First-principles data

Within RPBE ΔSCF on r2SCAN+rVV10 geometries, a surface Ru atom (bonded to 6 Al and 4 Ru, and to Cl and W of the adsorbate; 0.2 Å above the adsorbate-free surface's top heavy atom; one of 2 alike) beside reacted WOCl4 (split into Cl3OW (on Al and Ru) and Cl (on Al and Ru)) on bare RuAl(110) (coverage 1.00 per nm²) (remark: its lab check passed, but had no case like this; other products may be lower) is found to have a binding energy offset of the ruthenium 3d5/2 photoemission peak from the substrate's own peak of 0.48 eV.